DFT-r2SCAN gives Cd3ZnO4 in Pmn21 a mass density of 6.44 g cm⁻³, an energy above the lowest-energy combination of other phases of 60 meV/atom and an E_coh per atom of 3.28 eV/atom. RPBE predicts that Er₄Sb₃Se in I4/mmm has a RPBE-calculated hydrogen adsorption energy ΔE_H* of 0.46 eV. DFT-HSE06 predicts that SrLaInO4 in Pca21 has a calculated Eg (direct) of 4.31 eV and a bandgap calculated with spin–orbit coupling (SOC) of 4.31 eV. DFT-r2SCAN gives ErNbN2 in P63/mmc a G of 179 GPa and a Young's modulus of 435 GPa. an independent-particle absorption spectrum (r²SCAN, shifted to HSE06's gap) predicts that KYSiS₄ in P2₁ (gap: HSE06, wavelength: 589, thickness: 500) has a calculated absorption onset offset E_onset − Eg of 0.26 eV, a refractive index at 589 nm of 2.19 and a birefringence at a wavelength of 589 nm of 0.098. DFT-r2SCAN gives Al₃SiCN₃ in P3m1 a net magnetic moment μ of 0.00 μB/atom. r²SCAN, Reuss's bound at 300 K gives Ti₂VC₃ in P-3m1 a r2SCAN Reuss-averaged bulk modulus at 300 K of 271.6 GPa. DFT-r2SCAN predicts that a (1 0 0)-oriented Fe₅Ni₆Ge surface in P4/mmm has a surface energy γ of 2.30 J m⁻².